First-principles data

We ran DFT-LDA on tetragonal (P42/nmc) HfO2 with N on 1.56% of the anion sites and H on 1.56% of the anion sites (stress-free, Hf32O62NH cell) (remark: not checked against measurements) and found that its shortest edge of the pseudocubic cell is 5.004 Å, its middle edge of the pseudocubic cell is 5.004 Å and its longest edge of the pseudocubic cell is 5.094 Å.
When an O atom (bonded to 1 In and 2 Ga; 2.98 Å from the defect) at an O vacancy (charge 0; the missing O was bonded to 2 In and 2 Ga; nearest metals In at 1.9 Å, Ga at 1.9 Å, Ga at 2.4 Å, In at 2.4 Å and In at 3.6 Å) in amorphous In-Ga-Zn-O (In:Ga:Zn = 2:3:1) is calculated with r2SCAN meta-GGA (remark: such values missed their lab check; a learned potential made the glass), the quadrupole coupling C_Q of ¹⁷O is 5.56 MHz and the field-gradient asymmetry η is 0.52.